DFT results

NaBa₄CuO₄(CO₃)₂ [I4̄2m, tetragonal] by DFT-r2SCAN -> mean phonon frequency (Na) 249 cm-1, mean phonon frequency (Ba) 103 cm-1, mean phonon frequency (Cu) 285 cm-1, mean phonon frequency (C) 994 cm-1, mean phonon frequency (O) 427 cm-1
SrP₃ [C2/m, monoclinic], at a temperature of 600 K by DFT-r2SCAN -> cubic forces at classical thermal displacements percent of harmonic 26, four phonon percent of heat carrying phonons scattering 16, tunnelling percent of conductivity 15
Zr₂Pd₂InSb [I4̄2d, tetragonal] by DFT-r2SCAN -> largest longitudinal e 0.11 C/m², largest longitudinal d 0.9 pC/N, largest shear d 1.5 pC/N, size of hydrostatic d 0.0 pC/N, largest longitudinal g 4.0 mV m/N, largest thickness coupling k2 0.0 %
LiIn(IO₃)₄ [P1̄, triclinic] by r2SCAN and r2SCAN+rVV10 -> highest polar longitudinal frequency 849 cm-1